Relaxed structures from a DFT study of the aqueous cleavage of the Si-N bond of Si(NHSiH3)2F-NHSiH3 (a cluster model of silicon nitride) by H3PO4 with H3O⁺; 3 further explicit waters, its parts already together

They can include metastable forms and fragments. Learned potentials proposed many of the starting structures.

An intermediate (1 F, 24 H, 3 N, 8 O, 1 P and 4 Si atoms, charge +1, singlet), relaxed in B3LYP-D4 in a continuum of water:
41
pbc="F F F"
F 0.303 -2.155 2.211
Si 0.38 -0.758 1.224
N -1.318 -0.313 1.876
Si -1.339 0.972 3.173
N 1.666 -0.078 2.133
Si 2.624 1.332 1.827
N 0.474 -1.738 -0.201
Si 1.025 -3.397 -0.198
O 0.474 0.682 -2.257
P 0.038 1.541 -1.047
O 0.289 0.795 0.255
O -1.446 1.976 -1.163
O 0.827 2.869 -1.07
O -2.153 -1.936 -1.431
O 3.206 2.971 -1.956
O -1.197 -0.603 -3.575
O -3.125 0.281 -0.301
H -1.962 -0.019 1.112
H -0.623 0.415 4.333
H -0.697 2.173 2.618
H -2.766 1.204 3.476
H 2.005 -0.67 2.891
H 3.721 1.319 2.829
H 1.871 2.599 1.981
H 3.235 1.324 0.474
H -1.311 -1.974 -0.917
H -0.022 -4.314 0.31
H 1.309 -3.742 -1.614
H 2.264 -3.603 0.592
H -1.648 -1.162 -2.891
H -1.745 -1.166 2.262
H -2.164 1.312 -0.838
H 0.709 -1.236 -1.059
H -2.53 -2.829 -1.413
H -1.886 -0.03 -3.947
H 3.766 2.335 -1.48
H 3.263 2.709 -2.89
H -2.973 -0.586 -0.76
H -0.258 0.165 -2.829
H 1.792 2.871 -1.435
H -4.077 0.461 -0.304

The products' complex (1 F, 24 H, 3 N, 8 O, 1 P and 4 Si atoms, charge +1, singlet), relaxed in B3LYP-D4 in a continuum of water:
41
pbc="F F F"
F 0.238 -3.164 -2.031
Si 0.8 -1.833 -1.31
N 1.948 -2.15 -0.114
Si 1.792 -2.544 1.576
N 1.397 -0.834 -2.533
Si 2.494 0.513 -2.44
N 1.834 1.691 1.69
Si 1.375 3.333 0.981
O -0.466 0.032 1.57
P -1.095 0.018 0.145
O -2.583 0.043 0.109
O -0.583 -1.293 -0.571
O -0.377 1.222 -0.529
O -3.98 -1.184 2.138
O -1.608 -1.224 3.394
O -3.669 0.781 -2.326
O -1.254 1.9 -2.8
H 2.907 -2.209 -0.464
H 0.392 -2.935 1.846
H 2.701 -3.674 1.885
H 2.163 -1.404 2.45
H 0.982 -0.987 -3.456
H 3.692 0.274 -3.285
H 1.846 1.762 -2.909
H 2.913 0.661 -1.029
H 1.03 1.025 1.699
H -0.019 3.566 1.387
H 1.586 3.245 -0.47
H 2.312 4.274 1.624
H -0.933 -0.518 2.347
H -1.252 -2.125 3.45
H 2.59 1.23 1.164
H -3.57 -0.775 1.34
H -0.779 1.45 -3.516
H -4.324 -2.04 1.838
H 2.162 1.766 2.663
H -2.532 -1.32 3.029
H -3.886 -0.01 -2.843
H -3.378 0.443 -1.447
H -2.161 1.491 -2.777
H -0.702 1.501 -1.478

An intermediate (1 F, 24 H, 3 N, 8 O, 1 P and 4 Si atoms, charge +1, singlet), relaxed in B3LYP-D4 in a continuum of water:
41
pbc="F F F"
F 0.024 -2.26 2.039
Si 0.242 -0.752 1.293
N -1.379 -0.229 2.04
Si -1.412 1.388 2.906
N 1.728 -0.437 2.051
Si 2.812 0.9 1.809
N 0.213 -1.64 -0.33
Si 1.094 -3.235 -0.43
O 0.541 0.657 -2.006
P 0.071 1.536 -0.892
O 0.241 0.823 0.484
O -1.428 1.982 -1.002
O 0.81 2.906 -0.81
O -2.3 -1.952 -1.561
O 3.218 3.091 -1.707
O -1.144 -0.734 -3.651
O -3.091 0.163 -0.166
H -2.096 -0.16 1.273
H -0.084 1.599 3.504
H -1.768 2.411 1.912
H -2.457 1.241 3.939
H 2.058 -1.159 2.691
H 4.001 0.63 2.656
H 2.225 2.199 2.212
H 3.253 1.008 0.397
H -0.778 -1.828 -0.632
H 0.175 -4.283 0.042
H 1.415 -3.403 -1.862
H 2.317 -3.125 0.384
H -1.971 -1.583 -2.425
H -1.724 -0.969 2.664
H -2.118 1.296 -0.717
H 0.549 -0.999 -1.077
H -2.758 -2.782 -1.76
H -1.708 -0.117 -4.142
H 3.767 2.372 -1.352
H 3.261 2.985 -2.671
H -2.978 -0.662 -0.711
H -0.544 -0.165 -3.11
H 1.763 2.937 -1.173
H -4.04 0.349 -0.108
